Within r²SCAN, a Zn atom (bonded to 4 O; 3.25 Å from the defect) at interstitial H (charge -1; as H on metal; nearest metals Zn at 1.7 Å, In at 1.9 Å, Zn at 2.6 Å, Zn at 2.8 Å and Zn at 3.2 Å) in amorphous In-Zn oxide (In:Zn = 1:3) (remark: not checked against measurements; a learned potential made the glass; usually not the lowest form at this charge; without the cell's charged background, about 0.2 eV higher per unit of positive charge; with the core hole its sign may differ) is found to have a ΔE$_{B}$(Zn 1s, initial state) with respect to the pristine-film Zn average of 0.00 eV and an initial-state Zn 1s core-level binding energy shift relative to the same atom in the defect-free structure of 0.03 eV.
A Zn atom (bonded to 4 O; 3.57 Å from the defect) at an O vacancy (charge 0; the missing O was bonded to 1 In and 3 Zn; nearest metals Zn at 1.6 Å, Zn at 1.7 Å, In at 2.2 Å, Zn at 2.6 Å and Zn at 3.1 Å) in non-crystalline In-Zn oxide of metal composition In:Zn = 1:5 was studied in r²SCAN (remark: not checked against measurements; a learned potential made the glass; with the core hole its sign may differ), where its ΔE$_{B}$(Zn 1s, initial state) with respect to the pristine-film Zn average equals 0.22 eV and its initial-state Zn 1s core-level binding energy shift relative to the same atom in the defect-free structure equals -0.07 eV.
Within r²SCAN, a Zn atom (bonded to 4 O; 3.42 Å from the defect) at an O vacancy holding one H (charge +1; as H on metal; the missing O was bonded to 3 In and 1 Ga; nearest metals Ga at 1.9 Å, In at 2.3 Å, In at 2.4 Å, In at 2.5 Å and In at 3.0 Å) in low-density amorphous InGaZnO$_{4}$ (5.53 g/cm³) (remark: not checked against measurements; a learned potential made the glass; without the cell's charged background, about 0.2 eV higher per unit of positive charge; with the core hole its sign may differ) is found to have a ΔE$_{B}$(Zn 1s, initial state) with respect to the pristine-film Zn average of -0.04 eV and an initial-state Zn 1s core-level binding energy shift relative to the same atom in the defect-free structure of 0.04 eV.
A Zn atom (bonded to 5 O; 2.49 Å from the defect) at interstitial H (charge +1; as a hydroxyl; nearest metals In at 2.5 Å, Zn at 2.5 Å, Zn at 2.5 Å, Zn at 2.7 Å and In at 2.8 Å) in amorphous In-Ga-Zn oxide (In:Ga:Zn = 1:1:4) was studied in r²SCAN (remark: not checked against measurements; a learned potential made the glass; includes a lasting rearrangement of the glass; without the cell's charged background, about 0.2 eV higher per unit of positive charge; with the core hole its sign may differ), where its ΔE$_{B}$(Zn 1s, initial state) with respect to the pristine-film Zn average equals 0.08 eV and its initial-state Zn 1s core-level binding energy shift relative to the same atom in the defect-free structure equals 0.07 eV.
A Zn atom (bonded to 4 O; 3.51 Å from the defect) at interstitial H (charge -1; as a hydroxyl; nearest metals Ga at 2.3 Å, Zn at 2.4 Å, Zn at 2.5 Å, Zn at 2.5 Å and In at 3.1 Å) in amorphous In-Ga-Zn oxide (In:Ga:Zn = 1:1:2) was studied in r²SCAN (remark: not checked against measurements; a learned potential made the glass; it may ionize in a larger cell; metals trap two of the electrons, and in HSE06 such forms are almost never as stable as charge +1; without the cell's charged background, about 0.2 eV higher per unit of positive charge; with the core hole its sign may differ), where its ΔE$_{B}$(Zn 1s, initial state) with respect to the pristine-film Zn average equals -0.50 eV and its initial-state Zn 1s core-level binding energy shift relative to the same atom in the defect-free structure equals 0.10 eV.
A Zn atom (bonded to 4 O; 2.92 Å from the defect) at interstitial H (charge -1; as a hydroxyl; nearest metals Zn at 2.5 Å, In at 2.6 Å, In at 2.6 Å, Zn at 2.9 Å and Ga at 3.0 Å) in amorphous InGaZnO_x (In/Ga/Zn molar ratio 2/2/1) was studied in r²SCAN (remark: not checked against measurements; a learned potential made the glass; metals trap two of the electrons, and in HSE06 such forms are almost never as stable as charge +1; includes a lasting rearrangement of the glass; without the cell's charged background, about 0.2 eV higher per unit of positive charge; with the core hole its sign may differ), where its ΔE$_{B}$(Zn 1s, initial state) with respect to the pristine-film Zn average equals -0.20 eV and its initial-state Zn 1s core-level binding energy shift relative to the same atom in the defect-free structure equals 0.17 eV.
Within r²SCAN, a Zn atom (neighbours O at 1.85, 1.90 and 1.93 Å; nearest metal Ga at 3.11 Å; 2.38 Å from the defect) at interstitial H (charge +1; as a hydroxyl; nearest metals Zn at 2.4 Å, Ga at 2.4 Å, In at 2.7 Å, Zn at 3.1 Å and In at 3.1 Å) in amorphous InGaZnO_x (In/Ga/Zn molar ratio 1/3/2) (remark: not checked against measurements; a learned potential made the glass; without the cell's charged background, about 0.2 eV higher per unit of positive charge; with the core hole its sign may differ) is found to have a ΔE$_{B}$(Zn 1s, initial state) with respect to the pristine-film Zn average of 0.91 eV and an initial-state Zn 1s core-level binding energy shift relative to the same atom in the defect-free structure of 1.03 eV.
Within r²SCAN, a Zn atom (bonded to 4 O; 3.66 Å from the defect) at an O vacancy (charge 0; the missing O was bonded to 2 Ga and 1 Zn; nearest metals Zn at 1.6 Å, Ga at 1.6 Å, Ga at 2.7 Å, Zn at 3.7 Å and Ga at 3.7 Å) in non-crystalline Ga-Zn oxide of metal composition Ga:Zn = 1:1 (remark: not checked against measurements; a learned potential made the glass; with the core hole its sign may differ) is found to have a ΔE$_{B}$(Zn 1s, initial state) with respect to the pristine-film Zn average of 0.23 eV and an initial-state Zn 1s core-level binding energy shift relative to the same atom in the defect-free structure of 0.05 eV.
A Zn atom (bonded to 2 O and 1 H; to 4 O without the defect; 1.64 Å from the defect) at interstitial H (charge -1; as H on metal; nearest metals Zn at 1.6 Å, Zn at 1.6 Å, Zn at 2.6 Å, Zn at 2.8 Å and Zn at 3.5 Å) in non-crystalline Ga-Zn oxide of metal composition Ga:Zn = 1:2 was studied in r²SCAN (remark: not checked against measurements; a learned potential made the glass; usually not the lowest form at this charge; includes a lasting rearrangement of the glass; without the cell's charged background, about 0.2 eV higher per unit of positive charge; with the core hole its sign may differ), where its ΔE$_{B}$(Zn 1s, initial state) with respect to the pristine-film Zn average equals 0.85 eV and its initial-state Zn 1s core-level binding energy shift relative to the same atom in the defect-free structure equals 0.52 eV.
Within r²SCAN, a Zn atom (bonded to 4 O; 3.00 Å from the defect) at an O vacancy holding one H (charge -1; as H on metal; the missing O was bonded to 2 In and 2 Zn; nearest metals In at 1.3 Å, In at 1.7 Å, In at 2.8 Å, Zn at 3.8 Å and Ga at 3.8 Å) in amorphous In-Ga-Zn oxide (In:Ga:Zn = 3:1:2) (remark: not checked against measurements; a learned potential made the glass; metals trap two of the electrons, and in HSE06 such forms are almost never as stable as charge +1; without the cell's charged background, about 0.2 eV higher per unit of positive charge; with the core hole its sign may differ) is found to have a ΔE$_{B}$(Zn 1s, initial state) with respect to the pristine-film Zn average of -0.56 eV and an initial-state Zn 1s core-level binding energy shift relative to the same atom in the defect-free structure of 0.07 eV.
A Zn atom (bonded to 4 O; 3.44 Å from the defect) at an O vacancy (charge +2; the missing O was bonded to 2 In and 1 Ga; nearest metals In at 2.2 Å, Ga at 2.5 Å, Zn at 3.2 Å, Zn at 3.3 Å and In at 3.3 Å) in amorphous In-Ga-Zn oxide (In:Ga:Zn = 5:1:6) was studied in r²SCAN (remark: not checked against measurements; a learned potential made the glass; includes a lasting rearrangement of the glass; without the cell's charged background, about 0.2 eV higher per unit of positive charge; with the core hole its sign may differ), where its ΔE$_{B}$(Zn 1s, initial state) with respect to the pristine-film Zn average equals 0.18 eV and its initial-state Zn 1s core-level binding energy shift relative to the same atom in the defect-free structure equals -0.09 eV.
Within r²SCAN, a Zn atom (bonded to 5 O; 3.63 Å from the defect) at an O vacancy holding one H (charge -1; as H on metal; the missing O was bonded to 1 In, 1 Ga and 2 Zn; nearest metals Ga at 1.9 Å, Zn at 2.0 Å, Zn at 2.3 Å, In at 2.9 Å and Zn at 3.5 Å) in amorphous In-Ga-Zn oxide (In:Ga:Zn = 1:3:6) (remark: not checked against measurements; a learned potential made the glass; it may ionize in a larger cell; metals trap two of the electrons, and in HSE06 such forms are almost never as stable as charge +1; without the cell's charged background, about 0.2 eV higher per unit of positive charge; with the core hole its sign may differ) is found to have a ΔE$_{B}$(Zn 1s, initial state) with respect to the pristine-film Zn average of -0.04 eV and an initial-state Zn 1s core-level binding energy shift relative to the same atom in the defect-free structure of 0.04 eV.
Within r²SCAN, a Zn atom (bonded to 5 O; to 4 O without the defect; 3.38 Å from the defect) at interstitial H (charge +1; as a hydroxyl; nearest metals Ga at 2.3 Å, Ga at 2.4 Å, Ga at 2.5 Å, Ga at 2.5 Å and Ga at 3.1 Å) in amorphous Ga-Zn oxide (Ga:Zn = 5:1) (remark: not checked against measurements; a learned potential made the glass; without the cell's charged background, about 0.2 eV higher per unit of positive charge; with the core hole its sign may differ) is found to have a ΔE$_{B}$(Zn 1s, initial state) with respect to the pristine-film Zn average of -0.12 eV and an initial-state Zn 1s core-level binding energy shift relative to the same atom in the defect-free structure of -0.40 eV.
A Zn atom (neighbours O at 1.98, 2.00 and 2.01 Å; H at 1.64 Å; nearest metal Zn at 2.96 Å; 1.64 Å from the defect) at interstitial H (charge -1; as H on metal; nearest metals Zn at 1.6 Å, In at 2.0 Å, In at 2.4 Å, Zn at 2.8 Å and Ga at 3.7 Å) in amorphous In-Ga-Zn oxide (In:Ga:Zn = 2:1:1) was studied in r²SCAN (remark: not checked against measurements; a learned potential made the glass; usually not the lowest form at this charge; includes a lasting rearrangement of the glass; without the cell's charged background, about 0.2 eV higher per unit of positive charge; with the core hole its sign may differ), where its ΔE$_{B}$(Zn 1s, initial state) with respect to the pristine-film Zn average equals 0.32 eV and its initial-state Zn 1s core-level binding energy shift relative to the same atom in the defect-free structure equals 0.25 eV.
A Zn atom (bonded to 3 O; 3.70 Å from the defect) at an O vacancy (charge +2; the missing O was bonded to 1 Ga and 2 Zn; nearest metals Ga at 1.9 Å, Zn at 2.9 Å, Ga at 2.9 Å, Zn at 3.0 Å and Zn at 3.1 Å) in non-crystalline Ga-Zn oxide of metal composition Ga:Zn = 2:1 was studied in r²SCAN (remark: not checked against measurements; a learned potential made the glass; without the cell's charged background, about 0.2 eV higher per unit of positive charge; with the core hole its sign may differ), where its ΔE$_{B}$(Zn 1s, initial state) with respect to the pristine-film Zn average equals 0.58 eV and its initial-state Zn 1s core-level binding energy shift relative to the same atom in the defect-free structure equals 0.02 eV.
Within r²SCAN, a Zn atom (neighbours O at 1.91, 1.92, 1.95 and 1.98 Å; nearest metal Zn at 2.81 Å; 2.4 Å from the defect) at interstitial H (charge +1; as a hydroxyl; nearest metals Zn at 2.4 Å, In at 2.5 Å, Ga at 2.5 Å, Ga at 2.5 Å and Zn at 2.6 Å) in amorphous In-Ga-Zn oxide (In:Ga:Zn = 2:1:2) (remark: not checked against measurements; a learned potential made the glass; without the cell's charged background, about 0.2 eV higher per unit of positive charge; with the core hole its sign may differ) is found to have a ΔE$_{B}$(Zn 1s, initial state) with respect to the pristine-film Zn average of 0.10 eV and an initial-state Zn 1s core-level binding energy shift relative to the same atom in the defect-free structure of 0.30 eV.
A Zn atom (bonded to 4 O; 3.64 Å from the defect) at an O vacancy (charge 0; the missing O was bonded to 2 Ga and 1 Zn; nearest metals Ga at 1.4 Å, Ga at 1.6 Å, Zn at 1.7 Å, Zn at 3.3 Å and Zn at 3.4 Å) in non-crystalline Ga-Zn oxide of metal composition Ga:Zn = 1:5 was studied in r²SCAN (remark: not checked against measurements; a learned potential made the glass; with the core hole its sign may differ), where its ΔE$_{B}$(Zn 1s, initial state) with respect to the pristine-film Zn average equals -0.04 eV and its initial-state Zn 1s core-level binding energy shift relative to the same atom in the defect-free structure equals -0.09 eV.
A Zn atom (bonded to 4 O; 2.40 Å from the defect) at an O vacancy (charge 0; the missing O was bonded to 1 In and 3 Zn; nearest metals In at 1.5 Å, Zn at 1.7 Å, Zn at 2.4 Å, Zn at 2.4 Å and In at 3.4 Å) in amorphous In-Zn oxide (In:Zn = 1:1) was studied in r²SCAN (remark: not checked against measurements; a learned potential made the glass; with the core hole its sign may differ), where its ΔE$_{B}$(Zn 1s, initial state) with respect to the pristine-film Zn average equals 0.29 eV and its initial-state Zn 1s core-level binding energy shift relative to the same atom in the defect-free structure equals 0.10 eV.
A Zn atom (bonded to 4 O; 3.94 Å from the defect) at an O vacancy holding one H (charge -1; as H on metal; the missing O was bonded to 3 Ga; nearest metals In at 1.6 Å, Zn at 1.7 Å, In at 2.6 Å, Ga at 2.7 Å and Zn at 3.9 Å) in amorphous InGaZnO_x (In/Ga/Zn molar ratio 1/2/1) was studied in r²SCAN (remark: not checked against measurements; a learned potential made the glass; metals trap two of the electrons, and in HSE06 such forms are almost never as stable as charge +1; without the cell's charged background, about 0.2 eV higher per unit of positive charge; with the core hole its sign may differ), where its ΔE$_{B}$(Zn 1s, initial state) with respect to the pristine-film Zn average equals 0.24 eV and its initial-state Zn 1s core-level binding energy shift relative to the same atom in the defect-free structure equals -0.17 eV.
A Zn atom (bonded to 3 O; to 4 O without the defect; 3.59 Å from the defect) at interstitial H (charge -1; as a hydroxyl; nearest metals Zn at 2.5 Å, Zn at 2.5 Å, Zn at 2.7 Å, In at 2.9 Å and Zn at 3.1 Å) in non-crystalline In-Zn oxide of metal composition In:Zn = 1:2 was studied in r²SCAN (remark: not checked against measurements; a learned potential made the glass; it may ionize in a larger cell; metals trap two of the electrons, and in HSE06 such forms are almost never as stable as charge +1; includes a lasting rearrangement of the glass; without the cell's charged background, about 0.2 eV higher per unit of positive charge; with the core hole its sign may differ), where its ΔE$_{B}$(Zn 1s, initial state) with respect to the pristine-film Zn average equals 0.56 eV and its initial-state Zn 1s core-level binding energy shift relative to the same atom in the defect-free structure equals 0.77 eV.